Computed values

[DFT (PBEsol)] Sr2NiCuSb2 (P-6m2): atomic volume = 25 A^3/atom